{"formula": "Ca2Cu4ZnGe3", "sg": "P-4m2", "xc": "DFT (r2SCAN)", "number of 4p electrons per germanium atom in filled states": 3.7, "germanium 4p band centre (filled states only, Fermi level at zero) [eV]": -2.89}
{"formula": "NaV(HPO4)2", "sg": "C2/c", "xc": "r2SCAN+U", "number of 2p electrons per oxygen atom in filled states": 5.0, "O 2p-band center vs. VBM (occupied states) [eV]": -4.57}
{"formula": "Na3Mg2SbO6", "sg": "C2/m", "xc": "DFT (r2SCAN)", "E(VB) − E(VB−1) [eV]": 0.01}
{"formula": "YMg14Fe", "sg": "Amm2", "xc": "DFT (r2SCAN)", "E_form [eV/atom]": 0.07}
{"formula": "YSc2HfN4", "sg": "P2/m", "xc": "DFT (r2SCAN)", "EFG tensor eigenvalue V_zz for Y [×10²¹ V/m²]": -2.03, "EFG asymmetry parameter η at the Y site": 0.14, "EFG tensor eigenvalue V_zz for Hf [×10²¹ V/m²]": -4.80, "EFG asymmetry parameter η at the Hf site": 0.36, "Hf NQCC (absolute value) [MHz]": 391, "highest ν_NQR(Hf) [MHz]": 82.7}
{"formula": "Y4GeAs2Se", "sg": "P2/m", "xc": "DFT (r2SCAN)", "number of 4d electrons per yttrium atom in filled states": 1.9, "number of 4s electrons per germanium atom in filled states": 1.4, "germanium 4s band centre (filled states only, Fermi level at zero) [eV]": -7.82, "number of 4p electrons per germanium atom in filled states": 3.2, "germanium 4p band centre (filled states only, Fermi level at zero) [eV]": -1.30, "number of 4s electrons per arsenic atom in filled states": 1.5}
{"formula": "Hf2ZrRu3", "sg": "P4/mmm", "xc": "DFT (r2SCAN)", "450 nm reflectance [%]": 47, "550 nm reflectance [%]": 50, "633 nm reflectance [%]": 53, "650 nm reflectance [%]": 54}
{"formula": "TlPbGeTe3", "sg": "P21/m", "xc": "r2SCAN+rVV10", "average volume per atom [A^3/atom]": 33.6}